DFT results

DFT (PBEsol) gives a neutral Cu vacancy (site 4 of 5) in PtCu5 (Cm) (36-atom cell, Cu-rich) a formation energy of 1.35 eV.
DFT (PBEsol) gives a neutral Pt-site vacancy (V_Pt) in Fe1 Pd2 Pt1 (P4/mmm) (pure-element reservoirs, 32-atom supercell) a formation energy of 1.81 eV.
r²SCAN+rVV10 gives a neutral F interstitial defect (F_i) in Cd1 O3 Sb1 (R3) (pure-element reservoirs, 30-atom supercell) (remark: doubtful: it includes the strain energy of another functional's geometry) a formation energy of -2.51 eV.
r²SCAN+SOC gives a neutral Rh-site vacancy (V_Rh) (next to 8 Ir and 4 Rh) in Ir5 Rh3 (Cmmm) (32-site supercell, μ_Ir at the Ir-rich limit) (remark: doubtful: it includes the strain energy of another functional's geometry) a formation energy of 1.68 eV.